- monoclinic (P21/c) HfO2 with uncompensated vacancies on 1.56% of the O sites, clamped to the polar phase's (001) plane at 0% biaxial strain, in its own lowest orientation, Hf32O63 cell: DFT (LDA) (remark: not checked against measurements) total energy difference with respect to the Pca2_1 ferroelectric film -39.4 meV per formula unit
- Sr-substituted Pbca Hf₀.₅Zr₀.₅O₂ (antipolar orthorhombic), Sr/(all cations) = 3.12%, compensating O vacancy site fraction = 1.56%, epitaxial constraint: polar phase (111), biaxial strain 0%, orientation of lowest energy for this phase, 1 SQS, Zr₁₆Hf₁₅SrO₆₃: HSE06 on r2SCAN+rVV10 geometries (remark: not checked against measurements) total energy difference with respect to the Pca2_1 ferroelectric film -11.0 meV per formula unit
- tin-doped tetragonal-phase HfO₂ (P42/nmc), doping level 6.25% of cation sites, epitaxial constraint: polar phase (001), biaxial strain 0%, orientation of lowest energy for this phase, 1 SQS, Hf₃₀Sn₂O₆₄: r2SCAN+rVV10 (remark: this method missed its lab check; the tetragonal cell is distorted, and is tetragonal only on average) total energy difference with respect to the Pca2_1 ferroelectric film 72.0 meV per formula unit
- monoclinic P21/c phase of Hf₀.₅Zr₀.₅O₂ with 3.12% uncompensated vacancies on the O sublattice, epitaxial constraint: polar phase (111), biaxial strain +2%, orientation of lowest energy for this phase, 1 SQS, Hf₁₆Zr₁₆O₆₂: DFT-r2SCAN (remark: not checked against measurements) total energy difference with respect to the Pca2_1 ferroelectric film -14.3 meV per formula unit
- antipolar orthorhombic (Pbca) HfO2 with Y on 6.25% of the cation sites and compensating vacancies on 1.56% of the O sites, clamped to the polar phase's (001) plane at +2% biaxial strain, in its own lowest orientation, one quasi-random Hf30Y2O63 cell: DFT (LDA) (remark: not checked against measurements) total energy difference with respect to the Pca2_1 ferroelectric film -21.2 meV per formula unit
- HfO₂:Sc (6.25 cat%) in the monoclinic P21/c phase with compensating V_O on 1.56% of sites, epitaxial constraint: polar phase (111), biaxial strain +2%, orientation of lowest energy for this phase, 1 SQS, Hf₃₀Sc₂O₆₃: r2SCAN+rVV10 (remark: not checked against measurements) total energy difference with respect to the Pca2_1 ferroelectric film -12.1 meV per formula unit
- monoclinic (P21/c) HfO2 with Be on 3.12% of the cation sites and compensating vacancies on 1.56% of the O sites, clamped to the polar phase's (001) plane at 0% biaxial strain, in its own lowest orientation, one quasi-random Hf31BeO63 cell: DFT-r2SCAN (remark: not checked against measurements) total energy difference with respect to the Pca2_1 ferroelectric film -58.0 meV per formula unit
- polar orthorhombic (Pca21) ZrO2 with Ca on 6.25% of the cation sites and compensating vacancies on 3.12% of the O sites, clamped to the polar phase's (111) plane at 0% biaxial strain, in its own lowest orientation, one quasi-random Zr30Ca2O62 cell: DFT-PBEsol (remark: not checked against measurements; the polar phase is strongly distorted; the best-oriented polar phase is strongly distorted) total energy difference with respect to the Pca2_1 ferroelectric film 0.0 meV per formula unit
- Lu-substituted Pbca ZrO₂ (antipolar orthorhombic), Lu/(all cations) = 6.25%, compensating O vacancy site fraction = 1.56%, epitaxial constraint: polar phase (001), biaxial strain 0%, orientation of lowest energy for this phase, 1 SQS, Zr₃₀Lu₂O₆₃: DFT-PBEsol (remark: not checked against measurements) total energy difference with respect to the Pca2_1 ferroelectric film -6.1 meV per formula unit
- vacancy-compensated N-doped HfO₂ in the antipolar Pbca phase (anion sites 3.12% N, O sites 1.56% vacant), Hf₃₂O₆₁N₂ supercell in its lowest-energy orientation, clamped to the -2% biaxially strained (111) plane of the polar phase: DFT-r2SCAN (remark: not checked against measurements) total energy difference with respect to the Pca2_1 ferroelectric film -13.8 meV per formula unit
- antipolar orthorhombic Pbca Hf₀.₅Zr₀.₅O₂, epitaxial constraint: polar phase (011), biaxial strain 0%, orientation of lowest energy for this phase, 1 SQS, Hf₁₆Zr₁₆O₆₄: HSE06 on r2SCAN+rVV10 geometries (remark: not checked against measurements) total energy difference with respect to the Pca2_1 ferroelectric film -10.2 meV per formula unit
- Ti-substituted Pca2₁ HfO₂, 6.25% of cation sites, epitaxial constraint: polar phase (001), biaxial strain +1%, orientation of lowest energy for this phase, 1 SQS, Hf₃₀Ti₂O₆₄: DFT (LDA) (remark: not checked against measurements) total energy difference with respect to the Pca2_1 ferroelectric film -4.6 meV per formula unit
- polar orthorhombic (Pca21) HfO2 with Ca on 6.25% of the cation sites and compensating vacancies on 3.12% of the O sites, clamped to the polar phase's (001) plane at +2% biaxial strain, in its own lowest orientation, one quasi-random Hf30Ca2O62 cell: r2SCAN+rVV10 (remark: not checked against measurements) total energy difference with respect to the Pca2_1 ferroelectric film -19.1 meV per formula unit
- Er-substituted Pbca Hf₀.₅Zr₀.₅O₂ (antipolar orthorhombic), Er/(all cations) = 6.25%, compensating O vacancy site fraction = 1.56%, epitaxial constraint: polar phase (001), biaxial strain +2%, orientation of lowest energy for this phase, 1 SQS, Hf₁₅Zr₁₅Er₂O₆₃: DFT (LDA) (remark: not checked against measurements) total energy difference with respect to the Pca2_1 ferroelectric film -24.1 meV per formula unit
- Al,Ta co-doped antipolar orthorhombic Pbca ZrO₂ with 6.25% Al and 6.25% Ta on the cation sites, epitaxial constraint: polar phase (001), biaxial strain -2%, orientation of lowest energy for this phase, 1 SQS, Zr₂₈Al₂Ta₂O₆₄: DFT-r2SCAN (remark: not checked against measurements) total energy difference with respect to the Pca2_1 ferroelectric film 0.8 meV per formula unit
- Hf₀.₅Zr₀.₅O₂:Mg (Pca2₁, 6.25% cation-site substitution, 3.12% of O sites vacant for charge balance), epitaxial constraint: polar phase (001), biaxial strain +2%, orientation of lowest energy for this phase, 1 SQS, Hf₁₅Zr₁₅Mg₂O₆₂: HSE06 on r2SCAN+rVV10 geometries (remark: not checked against measurements) total energy difference with respect to the Pca2_1 ferroelectric film -13.5 meV per formula unit
- HfO₂:Er (6.25 cat%) in the monoclinic P21/c phase with compensating V_O on 1.56% of sites, epitaxial constraint: polar phase (001), biaxial strain -2%, orientation of lowest energy for this phase, 1 SQS, Hf₃₀Er₂O₆₃: r2SCAN+rVV10 (remark: not checked against measurements) total energy difference with respect to the Pca2_1 ferroelectric film -19.2 meV per formula unit
- ZrO₂:Mg (Pca2₁, 6.25% cation-site substitution, 3.12% of O sites vacant for charge balance), epitaxial constraint: polar phase (111), biaxial strain 0%, orientation of lowest energy for this phase, 1 SQS, Zr₃₀Mg₂O₆₂: DFT-r2SCAN (remark: not checked against measurements) total energy difference with respect to the Pca2_1 ferroelectric film -1.3 meV per formula unit
- cerium-doped tetragonal-phase Hf₀.₅Zr₀.₅O₂ (P42/nmc), doping level 12.5% of cation sites, epitaxial constraint: polar phase (111), biaxial strain -2%, orientation of lowest energy for this phase, 1 SQS, Hf₁₄Zr₁₄Ce₄O₆₄: HSE06 on r2SCAN+rVV10 geometries (remark: the same calculation in r2SCAN+rVV10 missed its lab check; the tetragonal cell is distorted, and is tetragonal only on average) total energy difference with respect to the Pca2_1 ferroelectric film 7.0 meV per formula unit
- La/Ta co-doped tetragonal Hf₀.₅Zr₀.₅O₂ (P42/nmc) with 6.25% La and 6.25% Ta on the cation sites, epitaxial constraint: polar phase (001), biaxial strain +2%, orientation of lowest energy for this phase, 1 SQS, Hf₁₄Zr₁₄La₂Ta₂O₆₄: HSE06 on r2SCAN+rVV10 geometries (remark: the same calculation in r2SCAN+rVV10 missed its lab check; the tetragonal cell is distorted, and is tetragonal only on average) total energy difference with respect to the Pca2_1 ferroelectric film -46.5 meV per formula unit
- O-deficient antipolar orthorhombic (Pbca) Hf₀.₅Zr₀.₅O₂ with 1.56% of the O sites vacant, uncompensated, epitaxial constraint: polar phase (001), biaxial strain +2%, orientation of lowest energy for this phase, 1 SQS, Hf₁₆Zr₁₆O₆₃: DFT-r2SCAN (remark: not checked against measurements) total energy difference with respect to the Pca2_1 ferroelectric film -16.8 meV per formula unit
- tetragonal (P42/nmc) ZrO2 with Ti on 12.5% of the cation sites, clamped to the polar phase's (001) plane at +2% biaxial strain, in its own lowest orientation, one quasi-random Zr28Ti4O64 cell: DFT-PBEsol (remark: the same calculation in r2SCAN+rVV10 missed its lab check; the tetragonal cell is distorted, and is tetragonal only on average) total energy difference with respect to the Pca2_1 ferroelectric film -3.4 meV per formula unit
- Hf₀.₅Zr₀.₅O₂:Y (Pca2₁, 12.5% cation-site substitution, 3.12% of O sites vacant for charge balance), epitaxial constraint: polar phase (111), biaxial strain +2%, orientation of lowest energy for this phase, 1 SQS, Hf₁₄Zr₁₄Y₄O₆₂: HSE06 on r2SCAN+rVV10 geometries (remark: not checked against measurements; the polar phase is strongly distorted; the best-oriented polar phase is strongly distorted) total energy difference with respect to the Pca2_1 ferroelectric film 0.0 meV per formula unit
- La,Ta co-doped antipolar orthorhombic Pbca HfO₂ with 6.25% La and 6.25% Ta on the cation sites, epitaxial constraint: polar phase (001), biaxial strain +2%, orientation of lowest energy for this phase, 1 SQS, Hf₂₈La₂Ta₂O₆₄: DFT (LDA) (remark: not checked against measurements) total energy difference with respect to the Pca2_1 ferroelectric film -23.0 meV per formula unit
- Ba-substituted Pbca Hf₀.₅Zr₀.₅O₂ (antipolar orthorhombic), Ba/(all cations) = 3.12%, compensating O vacancy site fraction = 1.56%, epitaxial constraint: polar phase (111), biaxial strain +2%, orientation of lowest energy for this phase, 1 SQS, Zr₁₆Hf₁₅BaO₆₃: DFT (LDA) (remark: not checked against measurements) total energy difference with respect to the Pca2_1 ferroelectric film -3.9 meV per formula unit
- vacancy-compensated N-doped Hf₀.₅Zr₀.₅O₂ in the antipolar Pbca phase (anion sites 3.12% N, O sites 1.56% vacant), epitaxial constraint: polar phase (111), biaxial strain 0%, orientation of lowest energy for this phase, 1 SQS, Hf₁₆Zr₁₆O₆₁N₂: DFT (LDA) (remark: not checked against measurements) total energy difference with respect to the Pca2_1 ferroelectric film -11.3 meV per formula unit
- tetragonal (P42/nmc) Hf0.5Zr0.5O2 with Al on 6.25% of the cation sites and Ta on 6.25% of the cation sites, clamped to the polar phase's (001) plane at -2% biaxial strain, in its own lowest orientation, one quasi-random Hf14Zr14Al2Ta2O64 cell: HSE06 on r2SCAN+rVV10 geometries (remark: the same calculation in r2SCAN+rVV10 missed its lab check; the tetragonal cell is distorted, and is tetragonal only on average) total energy difference with respect to the Pca2_1 ferroelectric film 1.7 meV per formula unit
- Sr-substituted Pbca HfO₂ (antipolar orthorhombic), Sr/(all cations) = 6.25%, compensating O vacancy site fraction = 3.12%, epitaxial constraint: polar phase (111), biaxial strain 0%, orientation of lowest energy for this phase, 1 SQS, Hf₃₀Sr₂O₆₂: DFT (LDA) (remark: not checked against measurements) total energy difference with respect to the Pca2_1 ferroelectric film -24.6 meV per formula unit
- Ce-substituted Pca2₁ ZrO₂, 6.25% of cation sites, epitaxial constraint: polar phase (001), biaxial strain +2%, orientation of lowest energy for this phase, 1 SQS, Zr₃₀Ce₂O₆₄: r2SCAN+rVV10 (remark: not checked against measurements) total energy difference with respect to the Pca2_1 ferroelectric film -11.2 meV per formula unit
- La-substituted Pbca HfO₂ (antipolar orthorhombic), La/(all cations) = 6.25%, compensating O vacancy site fraction = 1.56%, epitaxial constraint: polar phase (001), biaxial strain 0%, orientation of lowest energy for this phase, 1 SQS, Hf₃₀La₂O₆₃: DFT-PBEsol (remark: not checked against measurements) total energy difference with respect to the Pca2_1 ferroelectric film -7.8 meV per formula unit
- monoclinic (P21/c) HfO2 with Mg on 6.25% of the cation sites and compensating vacancies on 3.12% of the O sites, clamped to the polar phase's (111) plane at -2% biaxial strain, in its own lowest orientation, one quasi-random Hf30Mg2O62 cell: r2SCAN+rVV10 (remark: not checked against measurements; the monoclinic phase is strongly distorted) total energy difference with respect to the Pca2_1 ferroelectric film -3.8 meV per formula unit
- Nd-doped tetragonal (P42/nmc) ZrO₂ with Nd on 6.25% of cation sites and compensating vacancies on 1.56% of O sites, epitaxial constraint: polar phase (111), biaxial strain -2%, orientation of lowest energy for this phase, 1 SQS, Zr₃₀Nd₂O₆₃: DFT-r2SCAN (remark: the same calculation in r2SCAN+rVV10 missed its lab check) total energy difference with respect to the Pca2_1 ferroelectric film -8.4 meV per formula unit